First-principles data

Compound	Space group	System	Method	Remark	Result
RuP	Pnma	-	WC	-	density of states within about 0.2 eV of the Fermi energy 0.558 states/eV per atom
Sc3ZnO	P63/m	-	vdW-DF3-opt1	-	density of states within about 0.2 eV of the Fermi energy 1.055 states/eV per atom
BaPdO3	P63mc	uniaxially strained by -2.4% along [11-20]	r²SCAN+D3(BJ)-ATM+SOC	-	calculated band gap 1.86 eV
RhPt2Zn	C2/m	-	r²SCAN+rVV10+SOC	-	density of states within about 0.4 eV of the Fermi energy 0.695 states/eV per atom
Ga2AlP2Sb	Cm	-	HSEsol	-	calculated band gap 1.40 eV
KNbSe3	Amm2	-	DFT (PBEsol)	-	polycrystalline shear modulus in the Voigt-Reuss-Hill approximation 14.07 GPa; E_Hill 37.69 GPa; ν (Hill average) 0.339; aggregate compressional wave velocity V_P 3.528 km s⁻¹; transverse elastic wave velocity in the polycrystal 1.739 km s⁻¹; Θ_D (elastic) 195.4 K
Sn4PbGeSi2	Cm	-	DFT-LDA	-	V/N 28.1 Å³/atom
CuPtAl2	Cmmm	-	MACE-MPA-0 (machine-learned potential)	-	polycrystalline shear modulus in the Voigt-Reuss-Hill approximation 52.52 GPa; E_Hill 143.1 GPa; ν (Hill average) 0.362; aggregate compressional wave velocity V_P 5.103 km s⁻¹; transverse elastic wave velocity in the polycrystal 2.373 km s⁻¹; Θ_D (elastic) 330.8 K
YPtP2	I-4m2	-	DFT (PBEsol)	-	C13 107.0 GPa; C33 256.6 GPa; C44 94.25 GPa; orientationally averaged unscreened plasma frequency 4.592 eV; ab-plane unscreened plasma frequency 4.536 eV; Drude plasma frequency for light polarized along c 4.701 eV
Sr3CaO8	P2	-	DFT (PBEsol)	-	average electronic part of the relative permittivity 3.410; direction-averaged n(0) 1.847
Rb3K3Te2SSe3	R3	-	HSE06 hybrid DFT	-	V/N 39.8 Å³/atom
Zn5Ge	C2/m	using the Pd5Ge cell parameters	HSE03	-	calculated band gap 0.00 eV
Ba2SiGeO6	P21	-	evGW@r²SCAN	-	calculated E_g^dir 7.364 eV
In4PSb3	R3m	-	PET-OMAD-S (machine-learned potential)	-	E_form -0.07 eV/atom
Cd2Mg3ZnTe6	P1	-	TASK	-	conduction-band effective mass 0.22 m_0
Ge2SSe3	P-3m1	-	rVV10	-	C33 28.57 GPa; C44 8.09 GPa; ν (Hill average) 0.315
Au2MnZrSe4	Fmm2	-	optPBE-vdW	-	conduction-band effective mass 0.28 m_0
FeGe3Se2Te2	Cm	-	PET-OMat-S (machine-learned potential)	not the ground state	V/N 24.5 Å³/atom
MgTiTeO6	P312	-	r²SCAN+D3(BJ)	-	V/N 11.0 Å³/atom
Ba6ZrSe5S3	Fmm2	-	DFT (PBEsol)	-	aggregate compressional wave velocity V_P 3.926 km s⁻¹; transverse elastic wave velocity in the polycrystal 2.231 km s⁻¹; Θ_D (elastic) 227.6 K
Cd3ZnS2Te2	P3m1	external pressure of 6 GPa	HSE06 hybrid DFT	-	V/N 26.0 Å³/atom
PtAu4	I4/m	-	r²SCAN+SOC	-	calculated band gap 0.00 eV
orthorhombic Cu3Ge	-	uniaxially strained by -1% along [001]	MACE-MPA-0 (machine-learned potential)	-	E_strain 0.446 meV per atom; uniaxial stress (+ tensile, − compressive) -1.130 GPa
Be2Zn3Se3TeS	Cm	-	DFT (PBEsol)	without LO-TO splitting	top zone-centre optical mode 536 cm-1